LaTaN₂O [No. 69] was studied in HSE06 hybrid DFT, where its calculated band-gap energy equals 1.64 eV. When LaTaN2O (perovskite) is measured, the optical gap is 2.0 eV (powder, 298 K, diffuse reflectance onset).

The (001) face of δ-Cr (10.7 Å film) was studied in GGA-PBEsol, where its work function equals 4.92 eV. Experiment gives Cr (Im-3m) a work function of 4.51 eV (mean of literature values).

Ca4In3 [R-3] was studied in PET-OMat-S (machine-learned potential), where its volume equals 30.1 Å3/atom.

The (11-20) surface of Y2SnC [R-3m] (7.2 Å film) was studied in DFT-LDA (remark: doubtful: it includes the strain energy of another functional's geometry), where its specific surface energy equals 1.35 J/m².

A Mg substitutional on Nb (12-fold site) in Nb₃B₂ [No. 127] (1 in 18) was studied in GGA-PBEsol, where its electronic density of states near the Fermi level (within about 0.4 eV) equals 0.347 states/eV per atom.

The (110) face of Rh₄PtGa₅ [No. 123] (4.1 Å film) was studied in HSE06 hybrid DFT, where its calculated band-gap energy equals 0.00 eV.

A neutral O vacancy (site 2 of 3) in La4Sb3O4 [C2] (33-atom cell) was studied in GGA-PBEsol, where its electronic density of states near the Fermi level (within about 0.4 eV) equals 0.234 states/eV per atom.

Within r2SCAN meta-GGA, PdNiSn [No. 11] is found to have a formation energy of -0.31 eV per atom.

The (001) face of ordered Sb₂Se₁.₅Te₁.₅ [No. 71] (10.8 Å film) was studied in HLE17 (remark: doubtful), where its work function equals 5.34 eV.

A sheet of 2H-WS2 [P63/mmc] (3 layers) was studied in rev-vdW-DF2, where its cleavage energy Ecl equals 0.39 J/m².

Y₄PtZn₂Al [No. 166] was studied in r2SCAN+SOC, where its electronic density of states near the Fermi level (within about 0.2 eV) equals 0.482 states/eV per atom.

A Hf substitutional on Nb (5-fold site) in tetragonal Nb₄N₃ (1 in 20) was studied in r2SCAN+SOC, where its substitution energy E_sub equals -1.17 eV.

The (110) face of CaScZnGa [No. 216] (12.2 Å film) was studied in DFT-LDA, where its electronic density of states near the Fermi level (within about 0.2 eV) equals 0.573 states/eV per atom.

Cu₂SnS₃ [No. 36] was studied in GGA-PBEsol, where its calculated band-gap energy equals 0.00 eV.

Within GGA-PBEsol, In4AsP3S4 [Cm] is found to have an electronic density of states near the Fermi level (within about 0.4 eV) of 0.127 states/eV per atom and a ΔH_mix relative to InAsS (P21/m) and InPS (P21/m) of -3.382 meV per atom.

LaY₃HfZr₃O₁₄ [No. 166] was studied in GGA-PBEsol, where its formation energy equals -3.62 eV per atom.

Zr₅Al [No. 189] was studied in GGA-PBEsol, where its calculated band-gap energy equals 0.00 eV.

The (11-20) surface of Ag2AuIn [P3m1] (9.0 Å film) was studied in r2SCAN meta-GGA, where its specific surface energy equals 0.62 J/m².

A Ga substitutional on Cu in delafossite CuAlO₂ [No. 166] (1 in 7) was studied in GGA-PBEsol, where its substitution energy E_sub equals 0.20 eV.

A neutral Hf vacancy in HfZr3O8 [I-42m] (48-atom cell) was studied in r2SCAN meta-GGA, where its total spin magnetic moment of the cell equals 4.001 Bohr magnetons and its maximum spin magnetic moment on a single atom equals 0.676 Bohr magnetons.

Within HSE06 hybrid DFT, the (110) face of Cu₂CdSiS₂Se₂ [No. 42] (5.5 Å film) is found to have a specific surface energy of 0.37 J/m².

Within GGA-PBEsol, TaNiB [No. 63] is found to have a volume of 10.9 Å3/atom.

Within rev-vdW-DF2, the (110) face of Au₈Ga₂Sb [No. 12] (3.7 Å film) is found to have a work function of 5.09 eV.

The (010) surface of CaP4 [P21/c] (12.9 Å film) was studied in DFT-LDA, where its ionization potential (IP) equals 4.51 eV.

The (100) surface of PtNi6Zn2 [C2/m] (7.6 Å film) was studied in r2SCAN meta-GGA, where its work function equals 4.26 eV.

The (010) surface of La6GeTe3S2 [C2/m] (12.9 Å film) was studied in GGA-PBEsol, where its specific surface energy equals 0.87 J/m².

The (100) face of B₅P₂AsSb₂ [No. 5] (11.5 Å film) was studied in r2SCAN meta-GGA, where its E_vac − E_CBM equals 4.45 eV.

Within DFT-LDA, a neutral Sn monovacancy (site 2 of 2) in La₈Sn₅Te [No. 82] (28-atom cell, from the pure elements) (remark: doubtful: it includes the strain energy of another functional's geometry) is found to have an E_f of 3.20 eV.

Within rev-vdW-DF2, HfZrPd₄In₂ [No. 187] (remark: doubtful: it includes the strain energy of another functional's geometry) is found to have a formation energy of -0.60 eV per atom.

Within GGA-PBEsol, CsZnCdBO₃Cl₂ [No. 146] is found to have an electron effective mass m* of 0.52 mₑ.

The (10-11) surface of V7Co6 [R-3m] (4.0 Å film) was studied in DFT-LDA, where its work function equals 4.52 eV.

A Sn substitutional on Ga in Ti₃GaCN [No. 164] (1 in 8) was studied in MACE-MPA-0 (machine-learned potential), where its substitution energy E_sub equals 0.29 eV.